Simulation summary

A Cl atom (bonded to Mo) of intact adsorbed MoO2Cl2 on bare m-HfO2(001) surface (0.95 nm⁻² coverage) was studied in HSE06 ΔSCF on r2SCAN+rVV10 geometries (remark: not checked against measurements; the surface is metastable, as it has a lower form; partly dissociated, with a bond stretched by over 18%; at best metastable, as a reacted form is lower; a bond of the surface opens), where its core-level Cl 2p3/2 binding-energy shift (relative to Cl bonded to Mo in gaseous MoO2Cl2) equals -2.70 eV. A Ga atom (neighbours O at 1.84, 1.86, 2.09 and 2.16 Å; H at 1.66 Å; nearest metal In at 3.03 Å; 1.66 Å from the defect) at an O vacancy holding one H (charge +1; as H on metal; the missing O was bonded to 2 In and 1 Ga; nearest metals Ga at 1.9 Å, In at 2.3 Å, In at 2.6 Å, Zn at 2.8 Å and In at 3.1 Å) in a-InGaZnO4 model prepared by cooling at 270 K/ps was studied in LAK on r2SCAN geometries (remark: such values missed their lab check; a learned potential made the glass), where its quadrupole coupling C_Q of ⁷¹Ga equals 21.5 MHz and its field-gradient asymmetry η equals 0.46.